Computed values

rhombohedral Sn3Si in R3m
functional: GFN1-xTB (tight binding)
mean atomic volume: 31 A^3/atom

MoSi2-type OsAl2, under biaxial strain of -0.8% in the (001) plane
functional: PBEsol
mean atomic volume: 14 A^3/atom

rhombohedral DyTlSeTe in R3m
functional: PBE
mean atomic volume: 32 A^3/atom

orthorhombic Zr2GeSiS8 in Pmmm
functional: MACE-MPA-0 (machine-learned potential)
mean atomic volume: 21 A^3/atom